Simulation summary

Formula & Space group & Functional & Result \\
\hline
RuIrCu & No. 129 & r2SCAN meta-GGA & permittivity at 633 nm (ε1) -17; permittivity at 633 nm (ε2) 42 \\
Zr$_5$Ge$_2$As & No. 140 & r2SCAN meta-GGA & quadrupole coupling size (As) 29.6 MHz; highest NQR line (As) 14.8 MHz \\
CmBr$_2$F & No. 160 & r2SCAN+rVV10 & electron density of states mass 34 m_e; effective density of conduction states at 300 K 4.9e+21 per cm³; distance to the next conduction band of its spin 0.02 eV; distance to the conduction bottom of the other spin 0.51 eV; hole mass 1.1 m_e; hole density of states mass 0.93 m_e \\
Pt$_6$InSb & No. 123 & r2SCAN meta-GGA & electrons per atom (filled shells, Pt 5d) 9.0; band centre from the Fermi level (filled shells, Pt 5d) -3.45 eV; electrons per atom (filled shells, In 5s) 1.2; band centre from the Fermi level (filled shells, In 5s) -6.66 eV; electrons per atom (filled shells, In 5p) 2.0; band centre from the Fermi level (filled shells, In 5p) -5.06 eV \\